Calculated properties

r2SCAN meta-GGA gives chalcopyrite InAuS2 a net spin moment of 0.00 μB per atom.